Relaxed structures from a DFT study of these cases:
- the reaction In* + THF(g) → In(THF)* at a top In atom (originally bonded to 3 O and 3 F) on fluorinated bixbyite In2O3(111), with 3.4 F per nm²
- the reaction In(THF)* + 3 F* → In vacancy + InF3(THF)(g) at a top In atom (originally bonded to 3 O and 3 F) on fluorinated bixbyite In2O3(111), with 3.4 F per nm²
- the reaction In* + 3 F* → In vacancy + InF3(g) at a top In atom (originally bonded to 3 O and 3 F) on fluorinated bixbyite In2O3(111), with 3.4 F per nm²
- the reaction In* + 3 F* + THF(g) → In vacancy + InF3(THF)(g) at a top In atom (originally bonded to 3 O and 3 F) on fluorinated bixbyite In2O3(111), with 3.4 F per nm²
- a top In atom (originally bonded to 3 O and 3 F) carrying 1 THF on fluorinated bixbyite In2O3(111), with 3.4 F per nm²

They can include metastable forms and reference structures, such as a clean host or a free molecule. Learned potentials proposed many of the starting structures, and made any amorphous part.

A slab (C4F12H8In48O67), relaxed in r2SCAN+rVV10 with the first 43 atoms held:
139
Lattice="14.3236 0 0 -7.1618 12.4046 0 0 0 27.5" pbc="T T F"
F 4.151 0.143 6.001
F 12.12 3.526 6
F 5.206 8.733 6
F -0.077 6.39 6.285
F 1.662 9.144 6.285
F -1.592 9.274 6.285
O 3.451 6.006 6.653
O -3.689 6.41 6.653
O 0.23 12.391 6.653
O 8.844 3.03 6.839
O 5.36 3.228 6.839
O 7.274 6.145 6.839
O 10.521 0.148 6.889
O 2.026 3.216 6.889
O 8.93 9.039 6.889
In -1.907 5.341 7.19
In 3.485 8.084 7.189
In -1.586 11.382 7.19
In 3.672 1.929 7.34
In 7.034 1.99 7.258
In 10.812 2.217 7.339
In 9.079 5.097 7.258
In 5.366 5.315 7.258
In 6.993 8.256 7.339
In -0.003 8.269 7.433
In 1.715 5.209 7.535
In -3.512 8.311 7.535
In 1.789 11.287 7.535
In 0.351 2.24 7.654
In -5.401 10.977 7.653
In 5.042 11.591 7.654
O 1.878 0.639 7.798
O 12.827 1.309 7.797
O 6.772 10.455 7.797
O -0.246 4.362 8.107
O 3.502 10.012 8.106
O -3.265 10.432 8.107
O 5.278 0.785 8.201
O 11.001 4.179 8.202
O 5.2 7.438 8.201
O -1.668 7.31 8.318
O 1.661 7.307 8.317
O -0.001 10.191 8.318
O 7.308 2.247 9.328
O 5.45 4.949 9.327
O 8.718 5.207 9.327
O 10.565 1.836 9.548
O 3.465 2.333 9.548
O 7.446 8.235 9.549
O 1.94 4.876 9.699
O -3.913 8.281 9.697
O 1.965 11.649 9.699
O 0.291 2.018 9.842
O -5.563 11.14 9.842
O 5.265 11.648 9.841
In 2.035 0.864 10.196
In 5.408 1.288 10.209
In 12.55 1.333 10.197
In 10.499 4.04 10.209
In 5.569 7.075 10.209
In 6.89 10.207 10.197
In -0.004 4.144 10.3
In -3.57 10.332 10.295
In 3.57 10.332 10.301
In 7.158 4.135 10.367
In 8.753 1.205 10.455
In 3.825 4.218 10.454
In 1.782 6.92 10.464
In 8.898 6.979 10.453
In -2.064 7.396 10.464
In 0.275 10.489 10.464
O -0.296 6.259 10.771
O 1.887 9.019 10.771
O -1.592 9.525 10.766
O -1.927 3.376 10.944
O 5.201 9.053 10.947
O -3.281 12.384 10.943
O 6.861 0.042 11.121
O 10.848 5.923 11.122
O 3.764 6.436 11.123
O 5.599 3.042 11.379
O 8.883 3.331 11.378
O 6.991 6.032 11.379
O 1.616 0.94 12.382
O 12.685 0.931 12.373
O -3.852 10.164 12.446
O 7.169 10.534 12.386
O 9.098 0.852 12.458
O 0.277 3.976 12.462
O 3.346 4.091 12.458
O 9.027 7.455 12.458
O 3.573 10.659 12.463
O 1.494 6.976 12.821
O -1.871 7.617 12.819
O 0.368 10.209 12.817
In -0.349 6.035 12.955
In 2.104 9.087 12.956
In -1.762 9.682 12.951
In -1.705 3.062 13.104
In 5.351 9.408 13.103
In -3.66 12.338 13.099
In 7.315 0.009 13.315
In 3.507 6.06 13.315
In 10.651 6.331 13.315
In 14.312 0.006 13.413
In 10.813 0.178 13.415
In 1.898 2.945 13.403
In 8.768 9.284 13.397
In 8.949 2.957 13.458
In 5.237 3.17 13.458
In 7.28 6.283 13.458
O -2.011 5.053 13.756
O 3.787 8.139 13.757
O -1.784 11.613 13.757
O 7.044 2.114 13.883
O 8.96 5.051 13.884
O 5.463 5.242 13.883
O 3.664 1.85 14.006
O 10.874 2.256 13.996
O 6.93 8.308 14.006
F -0.002 2.12 14.303
F -5.278 11.304 14.313
F 5.297 11.369 14.314
F 2.184 4.753 14.637
F -4.138 8.134 14.637
F 1.932 11.916 14.634
H 7.049 10.283 15.676
O -7.137 12.368 15.754
H 1.906 0.857 15.888
C 7.061 11.074 16.424
C 0.991 0.784 16.483
H 0.552 1.772 16.603
H -5.2 10.639 16.855
H 6.1 11.073 16.943
C -6.09 10.996 17.377
C 1.239 0.052 17.788
H 2.224 0.278 18.194
H 8.032 10.331 18.217
H 0.487 0.328 18.53

A slab (C4F12H8In48O67), relaxed in r2SCAN+rVV10 with the first 43 atoms held:
139
Lattice="14.3236 0 0 -7.1618 12.4046 0 0 0 27.5" pbc="T T F"
F 4.151 0.143 6.001
F 12.12 3.526 6
F 5.206 8.733 6
F -0.077 6.39 6.285
F 1.662 9.144 6.285
F -1.592 9.274 6.285
O 3.451 6.006 6.653
O -3.689 6.41 6.653
O 0.23 12.391 6.653
O 8.844 3.03 6.839
O 5.36 3.228 6.839
O 7.274 6.145 6.839
O 10.521 0.148 6.889
O 2.026 3.216 6.889
O 8.93 9.039 6.889
In -1.907 5.341 7.19
In 3.485 8.084 7.189
In -1.586 11.382 7.19
In 3.672 1.929 7.34
In 7.034 1.99 7.258
In 10.812 2.217 7.339
In 9.079 5.097 7.258
In 5.366 5.315 7.258
In 6.993 8.256 7.339
In -0.003 8.269 7.433
In 1.715 5.209 7.535
In -3.512 8.311 7.535
In 1.789 11.287 7.535
In 0.351 2.24 7.654
In -5.401 10.977 7.653
In 5.042 11.591 7.654
O 1.878 0.639 7.798
O 12.827 1.309 7.797
O 6.772 10.455 7.797
O -0.246 4.362 8.107
O 3.502 10.012 8.106
O -3.265 10.432 8.107
O 5.278 0.785 8.201
O 11.001 4.179 8.202
O 5.2 7.438 8.201
O -1.668 7.31 8.318
O 1.661 7.307 8.317
O -0.001 10.191 8.318
O 7.308 2.246 9.327
O 5.451 4.947 9.327
O 8.719 5.206 9.327
O 10.566 1.835 9.548
O 3.465 2.332 9.55
O 7.446 8.232 9.548
O 1.942 4.876 9.697
O -3.913 8.283 9.699
O 1.965 11.648 9.699
O 0.291 2.018 9.842
O -5.563 11.141 9.841
O 5.264 11.649 9.842
In 2.034 0.865 10.197
In 5.406 1.286 10.21
In 12.553 1.332 10.197
In 10.5 4.04 10.209
In 5.571 7.074 10.209
In 6.89 10.204 10.197
In -0.005 4.148 10.295
In -3.576 10.332 10.301
In 3.57 10.33 10.3
In 7.159 4.133 10.367
In 8.753 1.205 10.454
In 3.826 4.218 10.453
In 1.785 6.92 10.463
In 8.899 6.978 10.454
In -2.063 7.399 10.464
In 0.273 10.489 10.464
O -0.295 6.264 10.766
O 1.885 9.02 10.771
O -1.597 9.531 10.77
O -1.927 3.372 10.943
O 5.198 9.05 10.943
O -3.285 12.384 10.948
O 6.863 0.043 11.123
O 10.852 5.922 11.121
O 3.766 6.434 11.122
O 5.6 3.039 11.379
O 8.885 3.329 11.379
O 6.993 6.028 11.378
O 1.611 0.944 12.388
O 12.695 0.931 12.382
O 0.281 3.988 12.446
O 7.171 10.523 12.373
O 9.102 0.853 12.458
O 3.349 4.092 12.457
O 9.032 7.453 12.458
O -3.86 10.169 12.462
O 3.576 10.657 12.462
O 1.496 6.977 12.82
O -1.867 7.62 12.816
O 0.369 10.211 12.821
In -0.347 6.039 12.951
In 2.105 9.086 12.956
In -1.764 9.684 12.955
In -1.698 3.067 13.1
In 5.358 9.398 13.104
In -3.667 12.335 13.105
In 7.316 0.008 13.315
In 3.511 6.06 13.315
In 10.654 6.33 13.314
In 10.819 0.172 13.404
In 1.895 2.953 13.398
In 8.76 9.276 13.413
In 7.156 12.394 13.412
In 8.955 2.951 13.458
In 5.238 3.165 13.458
In 7.284 6.272 13.457
O -2.007 5.054 13.758
O 3.788 8.137 13.756
O -1.786 11.615 13.758
O 7.048 2.111 13.884
O 8.966 5.043 13.883
O 5.465 5.235 13.885
O 3.659 1.85 14.007
O 10.885 2.249 14.008
O 6.929 8.289 13.995
F 0.002 2.184 14.313
F -5.332 11.307 14.314
F 5.322 11.345 14.303
F 2.183 4.754 14.638
F -4.127 8.12 14.633
F 1.949 11.922 14.638
H 1.888 0.974 15.67
O 0.017 0.042 15.751
H 12.634 1.236 15.897
C 1.204 0.575 16.419
C 13.149 0.469 16.484
H 5.346 12.004 16.595
H 0.561 2.577 16.892
H -5.47 12.143 16.923
C 0.692 1.616 17.392
C 13.666 1.029 17.795
H 1.372 1.749 18.232
H 12.982 1.765 18.216
H 13.801 0.226 18.523

A slab (C4F12H8In48O67), relaxed in r2SCAN+rVV10 with the first 43 atoms held:
139
Lattice="14.3236 0 0 -7.1618 12.4046 0 0 0 27.5" pbc="T T F"
F 4.151 0.143 6.001
F 12.12 3.526 6
F 5.206 8.733 6
F -0.077 6.39 6.285
F 1.662 9.144 6.285
F -1.592 9.274 6.285
O 3.451 6.006 6.653
O -3.689 6.41 6.653
O 0.23 12.391 6.653
O 8.844 3.03 6.839
O 5.36 3.228 6.839
O 7.274 6.145 6.839
O 10.521 0.148 6.889
O 2.026 3.216 6.889
O 8.93 9.039 6.889
In -1.907 5.341 7.19
In 3.485 8.084 7.189
In -1.586 11.382 7.19
In 3.672 1.929 7.34
In 7.034 1.99 7.258
In 10.812 2.217 7.339
In 9.079 5.097 7.258
In 5.366 5.315 7.258
In 6.993 8.256 7.339
In -0.003 8.269 7.433
In 1.715 5.209 7.535
In -3.512 8.311 7.535
In 1.789 11.287 7.535
In 0.351 2.24 7.654
In -5.401 10.977 7.653
In 5.042 11.591 7.654
O 1.878 0.639 7.798
O 12.827 1.309 7.797
O 6.772 10.455 7.797
O -0.246 4.362 8.107
O 3.502 10.012 8.106
O -3.265 10.432 8.107
O 5.278 0.785 8.201
O 11.001 4.179 8.202
O 5.2 7.438 8.201
O -1.668 7.31 8.318
O 1.661 7.307 8.317
O -0.001 10.191 8.318
O 7.309 2.248 9.327
O 5.452 4.949 9.327
O 8.72 5.207 9.327
O 10.567 1.836 9.549
O 3.466 2.334 9.548
O 7.446 8.235 9.548
O 1.94 4.875 9.699
O -3.913 8.283 9.699
O 1.964 11.649 9.697
O 0.29 2.018 9.841
O -5.563 11.14 9.843
O 5.264 11.649 9.841
In 2.038 0.865 10.197
In 5.407 1.288 10.21
In 12.553 1.331 10.197
In 10.501 4.041 10.209
In 5.571 7.075 10.209
In 6.89 10.207 10.197
In -0.003 4.143 10.301
In -3.573 10.333 10.3
In 3.567 10.328 10.296
In 7.16 4.135 10.367
In 8.753 1.206 10.453
In 3.827 4.219 10.453
In 1.781 6.919 10.463
In 8.899 6.98 10.454
In -2.063 7.397 10.464
In 0.272 10.491 10.464
O -0.298 6.257 10.771
O 1.881 9.018 10.766
O -1.596 9.527 10.771
O -1.926 3.371 10.946
O 5.201 9.052 10.944
O -3.279 12.382 10.945
O 6.864 0.045 11.122
O 10.85 5.924 11.123
O 3.764 6.44 11.121
O 5.602 3.043 11.378
O 8.886 3.332 11.379
O 6.993 6.032 11.379
O 1.622 0.948 12.373
O 12.693 0.926 12.384
O 7.164 10.534 12.387
O 3.563 10.656 12.448
O 9.1 0.856 12.457
O 0.278 3.975 12.464
O 3.348 4.098 12.456
O 9.028 7.458 12.458
O -3.857 10.171 12.46
O 1.492 6.977 12.817
O -1.87 7.619 12.821
O 0.368 10.212 12.818
In -0.348 6.034 12.956
In 2.101 9.085 12.951
In -1.763 9.685 12.955
In -1.698 3.061 13.104
In 5.348 9.405 13.1
In -3.662 12.344 13.108
In 7.315 0.012 13.315
In 3.509 6.062 13.314
In 10.653 6.333 13.315
In 0.005 0.006 13.413
In 10.813 0.168 13.4
In 1.907 2.947 13.408
In 8.765 9.286 13.403
In 8.958 2.956 13.458
In 5.245 3.173 13.457
In 7.285 6.283 13.458
O -2.011 5.051 13.758
O 3.784 8.141 13.758
O -1.783 11.616 13.756
O 7.052 2.117 13.884
O 8.965 5.05 13.883
O 5.467 5.245 13.882
O 3.675 1.857 13.994
O 10.884 2.247 14.007
O 6.929 8.306 14.007
F 0.028 2.12 14.305
F -5.319 11.337 14.309
F 5.258 11.33 14.318
F 2.186 4.765 14.633
F -4.14 8.13 14.637
F 1.943 11.919 14.637
H 7.097 10.284 15.658
O 7.136 12.372 15.755
H 12.465 0.954 15.951
C 7.202 11.066 16.41
C 13.398 0.835 16.512
H -0.442 1.804 16.604
H 5.141 10.756 16.938
H -6.137 10.99 16.877
C 6.073 11.059 17.419
C 13.172 0.122 17.83
H 6.274 10.384 18.25
H 12.222 0.405 18.283
H 13.974 0.358 18.533

A molecule (C4F3H8InO), relaxed in r2SCAN+rVV10:
17
C4F3H8InO
In -2.467 0.559 0.752
F -2.989 -0.949 -0.375
F -2.316 2.308 -0.103
F -2.939 0.481 2.632
O -0.318 0.12 0.675
C 0.601 1.116 0.11
C 1.296 0.376 -1.01
C 1.438 -1.029 -0.423
C 0.108 -1.233 0.28
H -0.001 1.968 -0.199
H 1.291 1.406 0.905
H 2.253 0.829 -1.268
H 0.666 0.361 -1.902
H 2.262 -1.058 0.293
H 1.612 -1.793 -1.179
H -0.664 -1.635 -0.377
H 0.168 -1.827 1.19
